Within ωB97X-D3(BJ), the transition state of the gas-phase protolysis Cu(acac)2 + HCl → Cu(acac)Cl + Hacac (doublet path; Hacac: acetylacetone (enol), acac: acetylacetonate) is found to have a magnitude of the imaginary frequency of 69 cm-1, a total Hirshfeld charge on the first reactant's atoms of 0.34 e and a net spin population on the first reactant's atoms of 1.00.

Within ωB97X-D3(BJ), the transition state of the gas-phase oxidative addition Rh(acac) + CH3OH → RhH(CH3O)(acac) (triplet path; acac: acetylacetonate) is found to have a magnitude of the imaginary frequency of 1275 cm-1, a total Hirshfeld charge on the first reactant's atoms of 0.11 e and a net spin population on the first reactant's atoms of 1.81.

Within ωB97X-D3(BJ), the transition state of the gas-phase ligand exchange MoO2Br2 + SiH3N(CH3)2 → MoO2(N(CH3)2)Br + SiH3Br (singlet path) is found to have a magnitude of the imaginary frequency of 83 cm-1 and a total Hirshfeld charge on the first reactant's atoms of -0.03 e.

the TS of the addition reaction MoO2Cl2(g) + HCHO(g) → Mo(HCOO)(OH)Cl2(g) (singlet path, step 1 of 2) was studied in ωB97X-D3(BJ), where its magnitude of the imaginary frequency equals 420 cm-1, its Mo-O distance (additional bond between the two reactants) equals 2.14 Å, its Mo-O Mayer bond order (additional bond between the two reactants) equals 0.54, its O-C distance (additional bond between the two reactants) equals 1.86 Å, its O-C Mayer bond order (additional bond between the two reactants) equals 0.37 and its total Hirshfeld charge on the first reactant's atoms equals -0.04 e.

the first-order saddle point on the gas-phase protolysis pathway from MoCl4 + N2H4 to Mo(NH2NH)Cl3 + HCl (triplet path) was studied in ωB97X-D3(BJ), where its magnitude of the imaginary frequency equals 196 cm-1, its total Hirshfeld charge on the first reactant's atoms equals -0.22 e and its net spin population on the first reactant's atoms equals 1.95.

Within ωB97X-D3(BJ), the transition state of the gas-phase abstraction Ru(CH2CHCHCH2)(PhEt) + CH3 → Ru(cyclo[C(CHCH3)CHCHCHCHCH])(CH2CHCHCH2) + CH4 (doublet path; PhEt: ethylbenzene) is found to have a magnitude of the imaginary frequency of 1757 cm-1, a total Hirshfeld charge on the first reactant's atoms of 0.01 e and a net spin population on the first reactant's atoms of 0.47.

Within ωB97X-D3(BJ), the transition state of the gas-phase ligand exchange MoCl4 + Si2H6 → MoHCl3 + SiH3SiH2Cl (triplet path) is found to have a magnitude of the imaginary frequency of 174 cm-1, a Mo-Si distance (additional bond between the two reactants) of 2.88 Å, a Mo-Si Mayer bond order (additional bond between the two reactants) of 0.34, a total Hirshfeld charge on the first reactant's atoms of -0.04 e and a net spin population on the first reactant's atoms of 1.96.

the transition state of the gas-phase abstraction Ni(EtCp)2 + H → Ni(cyclo[C(CHCH3)CHCHCHCH])(EtCp) + H2 (doublet path) was studied in ωB97X-D3(BJ), where its magnitude of the imaginary frequency equals 1258 cm-1, its Ni-H distance (additional bond between the two reactants) equals 1.47 Å, its Ni-H Mayer bond order (additional bond between the two reactants) equals 0.71, its total Hirshfeld charge on the first reactant's atoms equals 0.02 e and its net spin population on the first reactant's atoms equals 1.00.

Within ωB97X-D3(BJ), the transition state of the gas-phase protolysis Ru(C2H5)Cp(CO)2 + HCOOH → Ru(HCOO)Cp(CO)2 + C2H6 (singlet path, step 1 of 2) is found to have a magnitude of the imaginary frequency of 919 cm-1, a Ru-H distance (additional bond between the two reactants) of 1.95 Å, a Ru-H Mayer bond order (additional bond between the two reactants) of 0.17 and a total Hirshfeld charge on the first reactant's atoms of 0.47 e.

Within ωB97X-D3(BJ), the first-order saddle point on the gas-phase protolysis pathway from SiH2I2 + HCOOH to SiHI2OCHO + H2 (singlet path) is found to have a magnitude of the imaginary frequency of 1070 cm-1, a Si-H distance (additional bond between the two reactants) of 2.26 Å, a Si-H Mayer bond order (additional bond between the two reactants) of 0.13 and a total Hirshfeld charge on the first reactant's atoms of -0.15 e.

Within ωB97X-D3(BJ), the transition state of the gas-phase oxygen transfer MoO2Cl2 + CO → MoOCl2 + CO2 (triplet path) is found to have a magnitude of the imaginary frequency of 397 cm-1, a Mo-C distance (additional bond between the two reactants) of 2.28 Å, a Mo-C Mayer bond order (additional bond between the two reactants) of 0.31, a total Hirshfeld charge on the first reactant's atoms of -0.19 e and a net spin population on the first reactant's atoms of 1.76.

Within ωB97X-D3(BJ), the transition state of the gas-phase oxygen transfer Pt(CH3)2 + N2O → PtO(CH3)2 + N2 (singlet path) is found to have a magnitude of the imaginary frequency of 824 cm-1, a Pt-N distance (additional bond between the two reactants) of 3.13 Å, a Pt-N Mayer bond order (additional bond between the two reactants) of 0.14 and a total Hirshfeld charge on the first reactant's atoms of 0.06 e.